formula  system  theory  remark  result
free-standing (100) slab of tetragonal (P42/nmc) ZrO2 with 8 cation layers  indices for (a, b, c) = (3.6, 3.6, 5.2) Å, 2 H2O(ads) per 37 Å² on each side  PBEsol on r2SCAN+rVV10 geometries  not checked against measurements  E − E_ref (ref.: bulk monoclinic P21/c with isolated H2O at 0 K) 115.1 meV per cation; bulk energy of the parent phase with respect to monoclinic P21/c bulk 78.7 meV per cation
free-standing HfO2 slab (parent phase: antipolar orthorhombic Pbca, orientation: (100), cation layers: 6)  indices for (a, b, c) = (10.0, 5.2, 5.0) Å, 1 H2O(ads) per 26 Å² on each side  HSE06 on r2SCAN+rVV10 geometries  not checked against measurements  E − E_ref (ref.: bulk monoclinic P21/c with isolated H2O at 0 K) 287.2 meV per cation; bulk energy of the parent phase with respect to monoclinic P21/c bulk 57.8 meV per cation
free-standing (100) slab of monoclinic (P21/c) Hf0.5Zr0.5O2 with 6 cation layers  Hf and Zr on alternating planes, each surface covered with 4 H2O per 27 Å² cell  r2SCAN on r2SCAN+rVV10 geometries  not checked against measurements  E − E_ref (ref.: bulk monoclinic P21/c with isolated H2O at 0 K) -248.0 meV per cation